cristobalite-like germanium diselenide in #122, Be atom occupying a Ge lattice site (Be_Ge) by r2SCAN+rVV10 with HSE06 band edges (remark: a further charge may be stable) => highest stable charge 0.00 e, lowest stable charge -2 e
amorphous indium zinc oxide with an atomic In:Zn ratio of 1:3, Zn atom (bonded to 5 O; to 4 O without the defect; 2.90 Å from the defect) at interstitial H (charge -1; as a hydroxyl; nearest metals In at 2.6 Å, Zn at 2.7 Å, In at 2.7 Å, Zn at 2.9 Å and Zn at 2.9 Å) by LAK on r2SCAN geometries (remark: such values missed their lab check; a learned potential made the glass; it may ionize in a larger cell; metals trap two of the electrons, and in HSE06 such forms are almost never as stable as charge +1; includes a lasting rearrangement of the glass; the sign means little, as η is near 1) => quadrupole coupling C_Q of ⁶⁷Zn 27.7 MHz
otherwise H-passivated Si(111) surface, reaction F* + H* → HF(g) (recombinative desorption) at two neighbouring top atoms (Ge-F and Ge-H), 1.15 nm² cell by HSE06-D3(BJ)//r2SCAN+rVV10 (remark: not checked against measurements; a state with two lone dangling bonds may have a lower, spin-polarized form) => reaction energy (to the separated products) 2.00 eV, reaction energy (to the adsorbed products, before desorption) 1.65 eV, desorption energy of the gaseous product 0.35 eV
diffusion of the pair of substitutional As and a vacancy on Si sites along the (211) twin boundary in C11b WSi2 by RPBE (remark: not checked against measurements) => migration barrier (along [1-20]) 1.61 eV, migration barrier (along [21-5]) 1.61 eV, migration barrier in the easiest direction minus the bulk's 0.70 eV
(111) crystal plane of beta-phase PbF2, as a surface, reaction Pb* + 2 F* + SiI4(g) → Pb vacancy + PbFI(g) + SiFI3(g) at a top Pb atom (originally bonded to 7 F), 1.35 nm² cell by rev-vdW-DF2//r2SCAN+rVV10 (remark: r2SCAN+rVV10 missed its lab check on which materials etch; may include a rearrangement of the surface; the vacancy's form may be peculiar to r2SCAN+rVV10) => overall reaction energy per atom removed 2.20 eV
rhodium metal in #225, brittle cleavage along a (111) sheet of P solutes occupying Rh lattice sites, 4.0 P per nm² or 1 per 4 primitive cells of the plane, neutral cell, cut between atomic planes 2.19 Å apart by r2SCAN+rVV10 on r2SCAN geometries (remark: not checked against measurements) => relaxed work of separation (both faces together) 4.43 J/m²
a-InGaZnO (In:Ga:Zn = 3:2:1), Ga atom (bonded to 5 O at 1.90 to 1.99 Å), defect-free, quenched sample 8 by r²SCAN (remark: such values missed their lab check; a learned potential made the glass) => quadrupole coupling C_Q of ⁷¹Ga 20.5 MHz, field-gradient asymmetry η 0.38
Si(001)-(2×1):H surface (termination intact outside the sites involved), band of the wag of BH2 bonded to Ge and Si (mixed with the bend of SiH bonded to B and two Si; one mode per cell) at the reacting site after the step BH3(g) → BH2* + H* (at the two atoms of one dimer (bare Si and bare Ge)), 2.4 nm² cell by r2SCAN+rVV10 (remark: not checked against measurements; other bonds also changed, which the equation doesn't show; the product may have lower forms) => infrared intensity (per cell, field normal to the surface) 3.8 km/mol
4H-silicon carbide, K atom occupying a Si lattice site (K_Si), 4H polytype, quasi-cubic (k) Si site, charge +1, 2 unpaired electrons, no free-carrier scattering, averaged over directions by HSE06 (partly with r2SCAN force constants) + T-matrix and Boltzmann transport (remark: the same calculation in r2SCAN missed its lab check on dopants that give free carriers; the defect's scattering is probably a little low; leaves out scattering by the defect's spin or reorientation; from a small supercell, whose images affect the defect strongly) => threshold defect concentration (lowering the lattice thermal conductivity at 300 K by 10%) 1.4e+18 cm⁻³, threshold defect concentration (lowering the lattice thermal conductivity at 300 K by 50%) 4e+19 cm⁻³
ferromagnetic Ni(111) with subsurface interstitial N, 2.1 N atoms/nm², most stable site up to 2.15 Å deep by rev-vdW-DF2 => height of N above the clean surface's top atoms -0.80 Å, distance from N to the nearest Ni 1.81 Å, Bader charge of N -0.95 e, change in the slab's magnetic moment -2.7 μB
(111) face of Cu2O with no preadsorbed species, etch step Cl2(g) → 2 Cl (each on 1 Cu), with the surface's Cu-Cu formed, and Cu-Cu and Cu-Cu parted (Cl2 breaking its Cl-Cl bond), 1.24 nm² cell by RPBE//r2SCAN+rVV10 (remark: not checked against measurements; the surface is metastable, as it has a lower form) => reaction energy (from the separated reactants to the product) -3.12 eV
CoSi(100) slab with one Nb atom substituted at the Co site 0.9 Å below its Co/Si-terminated surface by RPBE on rescaled rev-vdW-DF2 geometries (remark: the same calculation in rev-vdW-DF2 missed its lab check on pure metals) => segregation energy (from the like site 4.3 Å deep, negative if this site is favored) -1.53 eV